Calculated properties

Mg2Rh (space group I4/mmm), (110) surface, 6.7 Å film
functional: rVV10
remark: doubtful: it includes the strain energy of another functional's geometry
specific surface energy: 1.4 J/m²

beta-magnesium silicide(111), slab thickness = 3.7 Å
functional: SevenNet-l3i5 (machine-learned potential)
specific surface energy: 0.6 J/m²

V3C(100) (space group #59), slab thickness = 10.4 Å
functional: LDA
remark: doubtful: it includes the strain energy of another functional's geometry
specific surface energy: 3.1 J/m²

Ag2Zn3Ga2(100) (space group #12), slab thickness = 8.6 Å
functional: HSE06
remark: doubtful: it includes the strain energy of another functional's geometry
specific surface energy: 0.9 J/m²